DFT results

compound, space group, functional, formation energy from the elements [eV atom⁻¹]
Lu₂Si₂S₇, C2/m, GGA-PBEsol, -1.14